Calculated properties

- ZrTiWSi6 [P2]: PBEsol average volume per atom 14.4 A^3/atom